Simulation summary

Ga₂AsP(100) [P4̄m2] [zincblende (110)]/AlGaN₂(100) [Pmc2₁] [wurtzite (11-20)] | r2SCAN+rVV10 with HSE06 band edges | valence offset (film less substrate): 1.89 eV | conduction offset (film less substrate): -0.738 eV
P-3m1 HfSe2(0001) on Fm-3m Ba2MgWO6(111) | r2SCAN+rVV10 with HSE06 band edges | valence offset (film less substrate): -0.0561 eV | conduction offset (film less substrate): -3.35 eV
PbSe(111) [Fm3̄m]/CaMg₂As₂(0001) [P3̄m1] | r2SCAN+rVV10 with HSE06 band edges | valence offset (film less substrate): -0.0883 eV | conduction offset (film less substrate): -1.62 eV
BaZrO₃(110) [Pm3̄m]/PbF₂(110) [Fm3̄m] | r2SCAN+rVV10 with HSE06 band edges | valence offset (film less substrate): 0.515 eV | conduction offset (film less substrate): -0.234 eV
GaF₃(011̄2) [R3̄c]/CuInSe₂(101) [I4̄2d] | r2SCAN+rVV10 with HSE06 band edges | valence offset (film less substrate): -5.80 eV | conduction offset (film less substrate): 1.22 eV
Li₂S(111) [Fm3̄m]/Al₂O₃(0001) [R3̄c] | r2SCAN+rVV10 with HSE06 band edges | valence offset (film less substrate): 1.54 eV | conduction offset (film less substrate): -2.33 eV
GaN(110) [F4̄3m]/Sc₂Se₃(001) [Fddd] | r2SCAN+rVV10 with HSE06 band edges | valence offset (film less substrate): -0.861 eV | conduction offset (film less substrate): 0.893 eV
LaOF(001) [P4/nmm]/AlInAs₂(001) [P4̄m2] [zincblende (100)], fit 3 | r2SCAN+rVV10 with HSE06 band edges | valence offset (film less substrate): -2.85 eV | conduction offset (film less substrate): 2.14 eV
Te₂SO₇(010) [Pmn2₁]/BaAgSb(112̄0) [P6₃/mmc] | r2SCAN+rVV10 with HSE06 band edges | valence offset (film less substrate): -4.29 eV | conduction offset (film less substrate): 0.181 eV
BP(110) [F4̄3m]/AgInTe₂(110) [I4̄2d] | r2SCAN+rVV10 with HSE06 band edges | valence offset (film less substrate): -0.105 eV | conduction offset (film less substrate): 1.05 eV
RbAgO(100) [I4/mmm]/AgGaS₂(103) [I4̄2d] | r2SCAN+rVV10 with HSE06 band edges | valence offset (film less substrate): 0.183 eV | conduction offset (film less substrate): 0.792 eV
Cmc21 Ag2GeS3(100) on P-3m1 PtS2(0001) | r2SCAN+rVV10 with HSE06 band edges | valence offset (film less substrate): 0.205 eV | conduction offset (film less substrate): 0.625 eV
ThOS(001) [P4/nmm]/Ge(100) [Fd3̄m] | r2SCAN+rVV10 with HSE06 band edges | valence offset (film less substrate): -2.21 eV | conduction offset (film less substrate): -1.04 eV
F-43m GaP(100) on P42/nmc HfO2(001) | r2SCAN+rVV10 with HSE06 band edges | valence offset (film less substrate): 4.07 eV | conduction offset (film less substrate): -0.0173 eV
GdInO₃(101̄0) [P6₃cm]/TiO₂(110) [P4₂/mnm] | r2SCAN+rVV10 with HSE06 band edges (remark: 4f levels left out) | valence offset (film less substrate): -0.245 eV | conduction offset (film less substrate): -0.0793 eV
BaSe₃(100) [P4̄2₁m]/MgI₂(0001) [P3̄m1], fit 2 | r2SCAN+rVV10 with HSE06 band edges | valence offset (film less substrate): 0.931 eV | conduction offset (film less substrate): -1.35 eV
Ca₃WO₆(101̄) [P2₁/c]/La₂O₃(110) [Ia3̄] | r2SCAN+rVV10 with HSE06 band edges | valence offset (film less substrate): -0.432 eV | conduction offset (film less substrate): -0.723 eV
F-43m SiC(110) on Fddd RuAl2(111) | r2SCAN+rVV10 with HSE06 band edges | valence offset (film less substrate): -1.76 eV | conduction offset (film less substrate): -0.132 eV
CaSb₂O₆(112̄0) [P3̄1m]/Al₂O₃(011̄2) [R3̄c] | r2SCAN+rVV10 with HSE06 band edges | valence offset (film less substrate): -0.923 eV | conduction offset (film less substrate): -4.31 eV
AlAs(100) [F4̄3m]/BaSnO₃(100) [Pm3̄m], fit 3 | r2SCAN+rVV10 with HSE06 band edges | valence offset (film less substrate): 2.60 eV | conduction offset (film less substrate): 1.99 eV
GdInO₃(112̄0) [P6₃cm]/CuGaS₂(101) [I4̄2d] | r2SCAN+rVV10 with HSE06 band edges (remark: 4f levels left out) | valence offset (film less substrate): -2.16 eV | conduction offset (film less substrate): -0.803 eV
Rb₂S(111) [Fm3̄m]/Bi₂Se₃(0001) [R3̄m] | r2SCAN+rVV10 with HSE06 band edges | valence offset (film less substrate): 0.694 eV | conduction offset (film less substrate): 3.43 eV
R-3 MgPSe3(0001) on P21/m V2O5(001) | r2SCAN+rVV10 with HSE06 band edges | valence offset (film less substrate): 2.12 eV | conduction offset (film less substrate): 2.29 eV
PbSe(110) [Fm3̄m]/TlBiS₂(101̄4) [R3̄m] | r2SCAN+rVV10 with HSE06 band edges | valence offset (film less substrate): 0.0677 eV | conduction offset (film less substrate): -0.0183 eV